Computed values

[PBEsol] hydrogen interfacial diffusion at the coincidence-lattice interface of Mo(110) against Ru(0001), 15:16 coincidence cell, rotation angle 24.7°, Ru strained by 3% and 0.9% (remark: the same calculation in r2SCAN missed its lab check; an idealized interface): relative stability of substitutional H (energy above the lowest-energy H state there) = 1.52 eV, energy of the H interstitial relative to the lowest-energy H configuration there = 0.00 eV